Computed values

gas-phase reaction Nb(N(CH3)2)5 + Al(CH3)3 → Nb(N(CH3)2)4(CH3) + Al(N(CH3)2)(CH3)2 | transition-state theory with Eckart tunneling on PW6B95-D3(BJ)//ωB97X-D3(BJ) (remark: not checked against measurements; overstated, as the saddle lies below the reactants) | base-10 logarithm of the limiting high-pressure rate constant k_∞ in cm³ molecule⁻¹ s⁻¹ at 100 °C -14.0 | base-10 logarithm of the limiting high-pressure rate constant k_∞ in cm³ molecule⁻¹ s⁻¹ at 200 °C -14.8 | base-10 logarithm of the limiting high-pressure rate constant k_∞ in cm³ molecule⁻¹ s⁻¹ at 300 °C -15.2 | base-10 logarithm of the limiting high-pressure rate constant k_∞ in cm³ molecule⁻¹ s⁻¹ at 400 °C -15.5
vapor-phase ligand metathesis of ZrH2Cl2 with SiH4 giving ZrH3Cl and SiH3Cl | transition-state theory with Eckart tunneling on PBE0-D3(BJ)//ωB97X-D3(BJ) (remark: not checked against measurements) | base-10 logarithm of the limiting high-pressure rate constant k_∞ in cm³ molecule⁻¹ s⁻¹ at 100 °C -27.7 | base-10 logarithm of the limiting high-pressure rate constant k_∞ in cm³ molecule⁻¹ s⁻¹ at 200 °C -24.0 | base-10 logarithm of the limiting high-pressure rate constant k_∞ in cm³ molecule⁻¹ s⁻¹ at 300 °C -22.0 | base-10 logarithm of the limiting high-pressure rate constant k_∞ in cm³ molecule⁻¹ s⁻¹ at 400 °C -20.7
the gas-phase protolysis GeCl2F2 + HF → GeClF3 + HCl | transition-state theory with Eckart tunneling on PW6B95-D3(BJ)//ωB97X-D3(BJ) (remark: the same calculation in ωB97M-V missed its lab check on rates) | base-10 logarithm of the limiting high-pressure rate constant k_∞ in cm³ molecule⁻¹ s⁻¹ at 100 °C -26.7 | base-10 logarithm of the limiting high-pressure rate constant k_∞ in cm³ molecule⁻¹ s⁻¹ at 200 °C -23.8 | base-10 logarithm of the limiting high-pressure rate constant k_∞ in cm³ molecule⁻¹ s⁻¹ at 300 °C -21.9 | base-10 logarithm of the limiting high-pressure rate constant k_∞ in cm³ molecule⁻¹ s⁻¹ at 400 °C -20.6
gas-phase reaction of MoO2Br2 with CH3C(O)OH giving MoO2(CH3C(O)O)Br and HBr | transition-state theory with Eckart tunneling on ωB97M-V//ωB97X-D3(BJ) (remark: this method missed its lab check on rates) | base-10 logarithm of the limiting high-pressure rate constant k_∞ in cm³ molecule⁻¹ s⁻¹ at 100 °C -19.4 | base-10 logarithm of the limiting high-pressure rate constant k_∞ in cm³ molecule⁻¹ s⁻¹ at 200 °C -18.5 | base-10 logarithm of the limiting high-pressure rate constant k_∞ in cm³ molecule⁻¹ s⁻¹ at 300 °C -17.9 | base-10 logarithm of the limiting high-pressure rate constant k_∞ in cm³ molecule⁻¹ s⁻¹ at 400 °C -17.4
the gas-phase ligand exchange Ti(CH3)Cl3 + SiH2Cl2 → TiH(CH3)Cl2 + SiHCl3 | transition-state theory with Eckart tunneling on PW6B95-D3(BJ)//ωB97X-D3(BJ) (remark: not checked against measurements) | base-10 logarithm of the limiting high-pressure rate constant k_∞ in cm³ molecule⁻¹ s⁻¹ at 100 °C -30.2 | base-10 logarithm of the limiting high-pressure rate constant k_∞ in cm³ molecule⁻¹ s⁻¹ at 200 °C -27.0 | base-10 logarithm of the limiting high-pressure rate constant k_∞ in cm³ molecule⁻¹ s⁻¹ at 300 °C -24.9 | base-10 logarithm of the limiting high-pressure rate constant k_∞ in cm³ molecule⁻¹ s⁻¹ at 400 °C -23.4
protolytic elimination of HCl from RhCl3 + HBr to form RhBrCl2 in the gas phase | transition-state theory with Eckart tunneling on r2SCAN-D4//ωB97X-D3(BJ) (remark: the same calculation in ωB97M-V missed its lab check on rates; a ground state's spin is unsure; overstated, as the saddle lies below the reactants) | base-10 logarithm of the limiting high-pressure rate constant k_∞ in cm³ molecule⁻¹ s⁻¹ at 100 °C -9.7 | base-10 logarithm of the limiting high-pressure rate constant k_∞ in cm³ molecule⁻¹ s⁻¹ at 200 °C -10.1 | base-10 logarithm of the limiting high-pressure rate constant k_∞ in cm³ molecule⁻¹ s⁻¹ at 300 °C -10.5 | base-10 logarithm of the limiting high-pressure rate constant k_∞ in cm³ molecule⁻¹ s⁻¹ at 400 °C -10.8
protolytic elimination of HCl from TaH2Cl3 + H2 to form TaH3Cl2 in the gas phase | transition-state theory with Eckart tunneling on r2SCAN-D4//ωB97X-D3(BJ) (remark: the same calculation in ωB97M-V missed its lab check on rates) | base-10 logarithm of the limiting high-pressure rate constant k_∞ in cm³ molecule⁻¹ s⁻¹ at 100 °C -31.1 | base-10 logarithm of the limiting high-pressure rate constant k_∞ in cm³ molecule⁻¹ s⁻¹ at 200 °C -26.9 | base-10 logarithm of the limiting high-pressure rate constant k_∞ in cm³ molecule⁻¹ s⁻¹ at 300 °C -24.1 | base-10 logarithm of the limiting high-pressure rate constant k_∞ in cm³ molecule⁻¹ s⁻¹ at 400 °C -22.2
gas-phase oxidative addition Ru(cod)(CO)2 + H2O → RuH(cod)(OH)(CO)2, cod: 1,5-cyclooctadiene | transition-state theory with Eckart tunneling on PW6B95-D3(BJ)//ωB97X-D3(BJ) (remark: the same calculation in ωB97M-V missed its lab check on rates; may be far slower at low pressure) | base-10 logarithm of the limiting high-pressure rate constant k_∞ in cm³ molecule⁻¹ s⁻¹ at 100 °C -26.7 | base-10 logarithm of the limiting high-pressure rate constant k_∞ in cm³ molecule⁻¹ s⁻¹ at 200 °C -24.2 | base-10 logarithm of the limiting high-pressure rate constant k_∞ in cm³ molecule⁻¹ s⁻¹ at 300 °C -22.4 | base-10 logarithm of the limiting high-pressure rate constant k_∞ in cm³ molecule⁻¹ s⁻¹ at 400 °C -21.1
vapor-phase ligand metathesis of HfCl4 with SiF4 giving HfCl3F and SiClF3 | transition-state theory with Eckart tunneling on r2SCAN-D4//ωB97X-D3(BJ) (remark: not checked against measurements; part of the path wasn't followed, so the barrier may be higher) | base-10 logarithm of the limiting high-pressure rate constant k_∞ in cm³ molecule⁻¹ s⁻¹ at 100 °C -22.9 | base-10 logarithm of the limiting high-pressure rate constant k_∞ in cm³ molecule⁻¹ s⁻¹ at 200 °C -21.0 | base-10 logarithm of the limiting high-pressure rate constant k_∞ in cm³ molecule⁻¹ s⁻¹ at 300 °C -19.7 | base-10 logarithm of the limiting high-pressure rate constant k_∞ in cm³ molecule⁻¹ s⁻¹ at 400 °C -18.8
protolytic elimination of HF from SiF4 + HN(CH3)2 to form SiF3N(CH3)2 in the gas phase | transition-state theory with Eckart tunneling on PW6B95-D3(BJ)//ωB97X-D3(BJ) (remark: the same calculation in ωB97M-V missed its lab check on rates) | base-10 logarithm of the limiting high-pressure rate constant k_∞ in cm³ molecule⁻¹ s⁻¹ at 100 °C -26.8 | base-10 logarithm of the limiting high-pressure rate constant k_∞ in cm³ molecule⁻¹ s⁻¹ at 200 °C -24.1 | base-10 logarithm of the limiting high-pressure rate constant k_∞ in cm³ molecule⁻¹ s⁻¹ at 300 °C -22.3 | base-10 logarithm of the limiting high-pressure rate constant k_∞ in cm³ molecule⁻¹ s⁻¹ at 400 °C -21.0
gas-phase oxidative addition Rh(acac)(cod) + N2H4 → Rh(acac)(NH2)2(cod), acac: acetylacetonate, cod: 1,5-cyclooctadiene | transition-state theory with Eckart tunneling on PW6B95-D3(BJ)//ωB97X-D3(BJ) (remark: the same calculation in ωB97M-V missed its lab check on rates; spin-contaminated; may be far slower at low pressure) | base-10 logarithm of the limiting high-pressure rate constant k_∞ in cm³ molecule⁻¹ s⁻¹ at 100 °C -43.0 | base-10 logarithm of the limiting high-pressure rate constant k_∞ in cm³ molecule⁻¹ s⁻¹ at 200 °C -37.0 | base-10 logarithm of the limiting high-pressure rate constant k_∞ in cm³ molecule⁻¹ s⁻¹ at 300 °C -33.0 | base-10 logarithm of the limiting high-pressure rate constant k_∞ in cm³ molecule⁻¹ s⁻¹ at 400 °C -30.2
protolytic elimination of HCl from W(NH2)3Cl2 + NH3 to form W(NH2)4Cl in the gas phase | transition-state theory with Eckart tunneling on PBE0-D3(BJ)//ωB97X-D3(BJ) (remark: the same calculation in ωB97M-V missed its lab check on rates; strong spin-orbit coupling is left out) | base-10 logarithm of the limiting high-pressure rate constant k_∞ in cm³ molecule⁻¹ s⁻¹ at 100 °C -17.3 | base-10 logarithm of the limiting high-pressure rate constant k_∞ in cm³ molecule⁻¹ s⁻¹ at 200 °C -15.9 | base-10 logarithm of the limiting high-pressure rate constant k_∞ in cm³ molecule⁻¹ s⁻¹ at 300 °C -15.4 | base-10 logarithm of the limiting high-pressure rate constant k_∞ in cm³ molecule⁻¹ s⁻¹ at 400 °C -15.0
protolytic elimination of HF from InHF2 + H2 to form InH2F in the gas phase | transition-state theory with Eckart tunneling on PBE0-D3(BJ)//ωB97X-D3(BJ) (remark: the same calculation in ωB97M-V missed its lab check on rates) | base-10 logarithm of the limiting high-pressure rate constant k_∞ in cm³ molecule⁻¹ s⁻¹ at 100 °C -21.2 | base-10 logarithm of the limiting high-pressure rate constant k_∞ in cm³ molecule⁻¹ s⁻¹ at 200 °C -19.2 | base-10 logarithm of the limiting high-pressure rate constant k_∞ in cm³ molecule⁻¹ s⁻¹ at 300 °C -17.9 | base-10 logarithm of the limiting high-pressure rate constant k_∞ in cm³ molecule⁻¹ s⁻¹ at 400 °C -16.9
gas-phase ligand exchange Ti(N(CH3)2)3Cp + AlCl3 → Ti(N(CH3)2)2CpCl + Al(N(CH3)2)Cl2 | transition-state theory with Eckart tunneling on PW6B95-D3(BJ)//ωB97X-D3(BJ) (remark: not checked against measurements; in ωB97M-V at 300 °C it's limited by collisions, so only an upper bound; overstated, as the saddle lies below the reactants) | base-10 logarithm of the limiting high-pressure rate constant k_∞ in cm³ molecule⁻¹ s⁻¹ at 100 °C -9.6 | base-10 logarithm of the limiting high-pressure rate constant k_∞ in cm³ molecule⁻¹ s⁻¹ at 200 °C -9.6 | base-10 logarithm of the limiting high-pressure rate constant k_∞ in cm³ molecule⁻¹ s⁻¹ at 300 °C -9.5 | base-10 logarithm of the limiting high-pressure rate constant k_∞ in cm³ molecule⁻¹ s⁻¹ at 400 °C -9.5
gas-phase ligand exchange TaH3Cp2 + AlCl3 → TaH2Cp2Cl + AlHCl2 | transition-state theory with Eckart tunneling on PBE0-D3(BJ)//ωB97X-D3(BJ) (remark: not checked against measurements; overstated, as the saddle lies below the reactants; the pair may be trapped as a complex) | base-10 logarithm of the limiting high-pressure rate constant k_∞ in cm³ molecule⁻¹ s⁻¹ at 100 °C -17.5 | base-10 logarithm of the limiting high-pressure rate constant k_∞ in cm³ molecule⁻¹ s⁻¹ at 200 °C -15.8 | base-10 logarithm of the limiting high-pressure rate constant k_∞ in cm³ molecule⁻¹ s⁻¹ at 300 °C -15.3 | base-10 logarithm of the limiting high-pressure rate constant k_∞ in cm³ molecule⁻¹ s⁻¹ at 400 °C -15.3
the gas-phase insertion Ti(CH3)Cl3 + SiF2 → Ti(SiClF2)(CH3)Cl2 | transition-state theory with Eckart tunneling on ωB97M-V//ωB97X-D3(BJ) (remark: this method missed its lab check on rates; overstated, as the saddle lies below the reactants; may be far slower at low pressure) | base-10 logarithm of the limiting high-pressure rate constant k_∞ in cm³ molecule⁻¹ s⁻¹ at 100 °C -15.5 | base-10 logarithm of the limiting high-pressure rate constant k_∞ in cm³ molecule⁻¹ s⁻¹ at 200 °C -15.3 | base-10 logarithm of the limiting high-pressure rate constant k_∞ in cm³ molecule⁻¹ s⁻¹ at 300 °C -15.2 | base-10 logarithm of the limiting high-pressure rate constant k_∞ in cm³ molecule⁻¹ s⁻¹ at 400 °C -15.1
gas-phase oxidative addition Pt(CH3)2(cod) + H2S → PtH(CH3)2(cod)(SH), cod: 1,5-cyclooctadiene | transition-state theory with Eckart tunneling on PBE0-D3(BJ)//ωB97X-D3(BJ) (remark: the same calculation in ωB97M-V missed its lab check on rates; part of the path wasn't followed, so the barrier may be higher; may be far slower at low pressure) | base-10 logarithm of the limiting high-pressure rate constant k_∞ in cm³ molecule⁻¹ s⁻¹ at 100 °C -26.1 | base-10 logarithm of the limiting high-pressure rate constant k_∞ in cm³ molecule⁻¹ s⁻¹ at 200 °C -23.5 | base-10 logarithm of the limiting high-pressure rate constant k_∞ in cm³ molecule⁻¹ s⁻¹ at 300 °C -21.7 | base-10 logarithm of the limiting high-pressure rate constant k_∞ in cm³ molecule⁻¹ s⁻¹ at 400 °C -20.5
the gas-phase silylation Mo(CH2CHCH2)Cp(CO)2 + SiH2Cl2 → Mo(SiHCl2)Cp(CO)2 + CH3CHCH2 | transition-state theory with Eckart tunneling on PW6B95-D3(BJ)//ωB97X-D3(BJ) (remark: not checked against measurements; part of the path wasn't followed, so the barrier may be higher) | base-10 logarithm of the limiting high-pressure rate constant k_∞ in cm³ molecule⁻¹ s⁻¹ at 100 °C -27.6 | base-10 logarithm of the limiting high-pressure rate constant k_∞ in cm³ molecule⁻¹ s⁻¹ at 200 °C -24.9 | base-10 logarithm of the limiting high-pressure rate constant k_∞ in cm³ molecule⁻¹ s⁻¹ at 300 °C -23.1 | base-10 logarithm of the limiting high-pressure rate constant k_∞ in cm³ molecule⁻¹ s⁻¹ at 400 °C -21.8
gas-phase reaction Mo(N(CH3)2)4 + cyclo[OSiH2OSiH2] → Mo(OSiH2OSiH2N(CH3)2)(N(CH3)2)3, second reactant: a molecular model of a siloxane ring of two Si; surface modeled: silica | transition-state theory with Eckart tunneling on r2SCAN-D4//ωB97X-D3(BJ) (remark: not checked against measurements; part of the path wasn't followed, so the barrier may be higher; overstated, as the saddle lies below the reactants) | base-10 logarithm of the limiting high-pressure rate constant k_∞ in cm³ molecule⁻¹ s⁻¹ at 100 °C -9.6 | base-10 logarithm of the limiting high-pressure rate constant k_∞ in cm³ molecule⁻¹ s⁻¹ at 200 °C -10.1 | base-10 logarithm of the limiting high-pressure rate constant k_∞ in cm³ molecule⁻¹ s⁻¹ at 300 °C -11.0 | base-10 logarithm of the limiting high-pressure rate constant k_∞ in cm³ molecule⁻¹ s⁻¹ at 400 °C -11.6
the gas-phase protolysis GeH2(NH2)2 + NH3 → GeH(NH2)3 + H2 | transition-state theory with Eckart tunneling on PBE0-D3(BJ)//ωB97X-D3(BJ) (remark: the same calculation in ωB97M-V missed its lab check on rates) | base-10 logarithm of the limiting high-pressure rate constant k_∞ in cm³ molecule⁻¹ s⁻¹ at 100 °C -34.7 | base-10 logarithm of the limiting high-pressure rate constant k_∞ in cm³ molecule⁻¹ s⁻¹ at 200 °C -30.4 | base-10 logarithm of the limiting high-pressure rate constant k_∞ in cm³ molecule⁻¹ s⁻¹ at 300 °C -27.6 | base-10 logarithm of the limiting high-pressure rate constant k_∞ in cm³ molecule⁻¹ s⁻¹ at 400 °C -25.5
the gas-phase protolysis SiH2IOH + H2O → SiH2(OH)2 + HI | transition-state theory with Eckart tunneling on PW6B95-D3(BJ)//ωB97X-D3(BJ) (remark: the same calculation in ωB97M-V missed its lab check on rates) | base-10 logarithm of the limiting high-pressure rate constant k_∞ in cm³ molecule⁻¹ s⁻¹ at 100 °C -20.7 | base-10 logarithm of the limiting high-pressure rate constant k_∞ in cm³ molecule⁻¹ s⁻¹ at 200 °C -19.2 | base-10 logarithm of the limiting high-pressure rate constant k_∞ in cm³ molecule⁻¹ s⁻¹ at 300 °C -18.3 | base-10 logarithm of the limiting high-pressure rate constant k_∞ in cm³ molecule⁻¹ s⁻¹ at 400 °C -17.6
the gas-phase oxidative addition NbCp(CO)3 + H2O → NbHCp(OH)(CO)3 | transition-state theory with Eckart tunneling on PW6B95-D3(BJ)//ωB97X-D3(BJ) (remark: the same calculation in ωB97M-V missed its lab check on rates; may be far slower at low pressure) | base-10 logarithm of the limiting high-pressure rate constant k_∞ in cm³ molecule⁻¹ s⁻¹ at 100 °C -17.7 | base-10 logarithm of the limiting high-pressure rate constant k_∞ in cm³ molecule⁻¹ s⁻¹ at 200 °C -16.8 | base-10 logarithm of the limiting high-pressure rate constant k_∞ in cm³ molecule⁻¹ s⁻¹ at 300 °C -16.2 | base-10 logarithm of the limiting high-pressure rate constant k_∞ in cm³ molecule⁻¹ s⁻¹ at 400 °C -15.7
the gas-phase ligand exchange SiH2I2 + AlI3 → SiHI3 + AlHI2 | transition-state theory with Eckart tunneling on CCSD(T)//ωB97X-D3(BJ) (remark: not checked against measurements; its basis overbinds saddles with such heavy atoms, so the barrier is probably too low) | base-10 logarithm of the limiting high-pressure rate constant k_∞ in cm³ molecule⁻¹ s⁻¹ at 100 °C -26.0 | base-10 logarithm of the limiting high-pressure rate constant k_∞ in cm³ molecule⁻¹ s⁻¹ at 200 °C -24.0 | base-10 logarithm of the limiting high-pressure rate constant k_∞ in cm³ molecule⁻¹ s⁻¹ at 300 °C -22.7 | base-10 logarithm of the limiting high-pressure rate constant k_∞ in cm³ molecule⁻¹ s⁻¹ at 400 °C -21.7
insertion reaction SiBr4 + SiHCl → SiHBrClSiBr3 in the gas phase | transition-state theory with Eckart tunneling on PW6B95-D3(BJ)//ωB97X-D3(BJ) (remark: the same calculation in ωB97M-V missed its lab check on rates; may be far slower at low pressure) | base-10 logarithm of the limiting high-pressure rate constant k_∞ in cm³ molecule⁻¹ s⁻¹ at 100 °C -13.6 | base-10 logarithm of the limiting high-pressure rate constant k_∞ in cm³ molecule⁻¹ s⁻¹ at 200 °C -13.8 | base-10 logarithm of the limiting high-pressure rate constant k_∞ in cm³ molecule⁻¹ s⁻¹ at 300 °C -13.8 | base-10 logarithm of the limiting high-pressure rate constant k_∞ in cm³ molecule⁻¹ s⁻¹ at 400 °C -13.8
oxidative addition (OA) reaction between gaseous Ru(dmbd)(CO)2 and PH3 that produces gaseous RuH(dmbd)(PH2)(CO)2, dmbd: 2,3-dimethylbutadiene | transition-state theory with Eckart tunneling on ωB97M-V//ωB97X-D3(BJ) (remark: this method missed its lab check on rates; a lower saddle may exist; overstated, as the saddle lies below the reactants; may be far slower at low pressure; the pair may be trapped as a complex) | base-10 logarithm of the limiting high-pressure rate constant k_∞ in cm³ molecule⁻¹ s⁻¹ at 100 °C -9.5 | base-10 logarithm of the limiting high-pressure rate constant k_∞ in cm³ molecule⁻¹ s⁻¹ at 200 °C -9.9 | base-10 logarithm of the limiting high-pressure rate constant k_∞ in cm³ molecule⁻¹ s⁻¹ at 300 °C -10.5 | base-10 logarithm of the limiting high-pressure rate constant k_∞ in cm³ molecule⁻¹ s⁻¹ at 400 °C -10.9
protolysis of Rh(C4H6)Cp with PH3 in the gas phase, yielding Rh(CH2CHCHCH2)(PH2) + CpH | transition-state theory with Eckart tunneling on r2SCAN-D4//ωB97X-D3(BJ) (remark: the same calculation in ωB97M-V missed its lab check on rates) | base-10 logarithm of the limiting high-pressure rate constant k_∞ in cm³ molecule⁻¹ s⁻¹ at 100 °C -30.1 | base-10 logarithm of the limiting high-pressure rate constant k_∞ in cm³ molecule⁻¹ s⁻¹ at 200 °C -25.2 | base-10 logarithm of the limiting high-pressure rate constant k_∞ in cm³ molecule⁻¹ s⁻¹ at 300 °C -22.4 | base-10 logarithm of the limiting high-pressure rate constant k_∞ in cm³ molecule⁻¹ s⁻¹ at 400 °C -20.9
gas-phase silylation Ir(acac)(CO)2 + Si2Cl6 → Ir(SiCl3)(CO)2 + SiCl3OC(CH3)(CHC(CH3)(O)), acac: acetylacetonate | transition-state theory with Eckart tunneling on ωB97M-V//ωB97X-D3(BJ) (remark: not checked against measurements; part of the path wasn't followed, so the barrier may be higher; the pair may be trapped as a complex) | base-10 logarithm of the limiting high-pressure rate constant k_∞ in cm³ molecule⁻¹ s⁻¹ at 100 °C -31.3 | base-10 logarithm of the limiting high-pressure rate constant k_∞ in cm³ molecule⁻¹ s⁻¹ at 200 °C -28.0 | base-10 logarithm of the limiting high-pressure rate constant k_∞ in cm³ molecule⁻¹ s⁻¹ at 300 °C -25.9 | base-10 logarithm of the limiting high-pressure rate constant k_∞ in cm³ molecule⁻¹ s⁻¹ at 400 °C -24.3
the gas-phase ligand exchange Ni(tmeda)Cl2 + SiH2I2 → Ni(tmeda)ClI + SiH2ClI, tmeda: tetramethylethylenediamine | transition-state theory with Eckart tunneling on PBE0-D3(BJ)//ωB97X-D3(BJ) (remark: not checked against measurements) | base-10 logarithm of the limiting high-pressure rate constant k_∞ in cm³ molecule⁻¹ s⁻¹ at 100 °C -20.8 | base-10 logarithm of the limiting high-pressure rate constant k_∞ in cm³ molecule⁻¹ s⁻¹ at 200 °C -20.0 | base-10 logarithm of the limiting high-pressure rate constant k_∞ in cm³ molecule⁻¹ s⁻¹ at 300 °C -19.4 | base-10 logarithm of the limiting high-pressure rate constant k_∞ in cm³ molecule⁻¹ s⁻¹ at 400 °C -18.9
the gas-phase protolysis ReF6 + HN(CH3)2 → Re(N(CH3)2)F5 + HF | transition-state theory with Eckart tunneling on PBE0-D3(BJ)//ωB97X-D3(BJ) (remark: the same calculation in ωB97M-V missed its lab check on rates; strong spin-orbit coupling is left out) | base-10 logarithm of the limiting high-pressure rate constant k_∞ in cm³ molecule⁻¹ s⁻¹ at 100 °C -19.5 | base-10 logarithm of the limiting high-pressure rate constant k_∞ in cm³ molecule⁻¹ s⁻¹ at 200 °C -18.6 | base-10 logarithm of the limiting high-pressure rate constant k_∞ in cm³ molecule⁻¹ s⁻¹ at 300 °C -17.9 | base-10 logarithm of the limiting high-pressure rate constant k_∞ in cm³ molecule⁻¹ s⁻¹ at 400 °C -17.5
the gas-phase silylation Ta(N(CH3)2)5 + Si2H6 → Ta(N(CH3)2)4(SiH3) + SiH3N(CH3)2 | transition-state theory with Eckart tunneling on PW6B95-D3(BJ)//ωB97X-D3(BJ) (remark: not checked against measurements) | base-10 logarithm of the limiting high-pressure rate constant k_∞ in cm³ molecule⁻¹ s⁻¹ at 100 °C -28.7 | base-10 logarithm of the limiting high-pressure rate constant k_∞ in cm³ molecule⁻¹ s⁻¹ at 200 °C -26.2 | base-10 logarithm of the limiting high-pressure rate constant k_∞ in cm³ molecule⁻¹ s⁻¹ at 300 °C -24.6 | base-10 logarithm of the limiting high-pressure rate constant k_∞ in cm³ molecule⁻¹ s⁻¹ at 400 °C -23.4
protolytic elimination of HCl from WOCl3I + HI to form WOCl2I2 in the gas phase | transition-state theory with Eckart tunneling on CCSD(T)//ωB97X-D3(BJ) (remark: the same calculation in ωB97M-V missed its lab check on rates; its basis overbinds saddles with such heavy atoms, so the barrier is probably too low) | base-10 logarithm of the limiting high-pressure rate constant k_∞ in cm³ molecule⁻¹ s⁻¹ at 100 °C -20.1 | base-10 logarithm of the limiting high-pressure rate constant k_∞ in cm³ molecule⁻¹ s⁻¹ at 200 °C -18.8 | base-10 logarithm of the limiting high-pressure rate constant k_∞ in cm³ molecule⁻¹ s⁻¹ at 300 °C -17.9 | base-10 logarithm of the limiting high-pressure rate constant k_∞ in cm³ molecule⁻¹ s⁻¹ at 400 °C -17.3
the gas-phase abstraction CoCl2 + SiCl3 → CoCl + SiCl4 | transition-state theory with Eckart tunneling on PW6B95-D3(BJ)//ωB97X-D3(BJ) (remark: not checked against measurements; in ωB97M-V at 300 °C it's limited by collisions, so only an upper bound; overstated, as the saddle lies below the reactants) | base-10 logarithm of the limiting high-pressure rate constant k_∞ in cm³ molecule⁻¹ s⁻¹ at 100 °C -9.6 | base-10 logarithm of the limiting high-pressure rate constant k_∞ in cm³ molecule⁻¹ s⁻¹ at 200 °C -9.5 | base-10 logarithm of the limiting high-pressure rate constant k_∞ in cm³ molecule⁻¹ s⁻¹ at 300 °C -9.5 | base-10 logarithm of the limiting high-pressure rate constant k_∞ in cm³ molecule⁻¹ s⁻¹ at 400 °C -9.4